Formula  Case  Method  Mean Bader charge per atom for 3 Te atoms lying 3.4 Å from the defect center [e]  Mean Bader charge per atom for 3 Cd atoms lying 3.6 Å from the defect center [e]  Mean Bader charge per atom for 4 Cd atoms lying 4.8 Å from the defect center [e]  Mean Bader charge per atom for 3 Te atoms lying 5.7 Å from the defect center [e]  Mean Bader charge per atom for 3 Cd atoms lying 5.8 Å from the defect center [e]
cubic CdTe  Br_Te-V_Cd associate, net charge -1 e  r²SCAN  -0.52  0.67  0.58  -0.59  0.58